DFT results

| Crystal | Symmetry | Case | Method | Formation enthalpy [eV] |
|---|---|---|---|---|
| Ti2TaW3N6 | Pmm2 | neutral Ta-on-W antisite (site 2 of 2), 24-atom cell, from the pure elements | PET-OMAD-S (machine-learned potential) | -1.7 |